Calculated properties

| Crystal | Symmetry | System | Functional | Result |
|---|---|---|---|---|
| Ge2SeTe | Cm | - | B3LYP | calculated band gap 1.35 eV |
| GeAsSe | Pnna, no. 52 | uniaxial strain ∥ [100]: +4.5%, transverse dimensions constant | r²SCAN+D3(BJ) | mean distance to the nearest neighbour 2.408 Å; shortest distance from Se to its first shell of neighbours 2.372 Å; longest distance from Se to its first shell of neighbours 2.392 Å |